DFT results

We ran DFT (LDA) on a sheet of NbWS2Se2 (+1.5% biaxial strain in its plane) and found that its calculated band gap Eg is 0.00 eV.